Simulation summary

Within PBEsol+U, zinc metatitanate (R32) (remark: doubtful: it includes the strain energy of another functional's geometry) is found to have a relative energy vs. the R-3 ordering with 25% heteroatomic pairs of 33.74 meV per atom.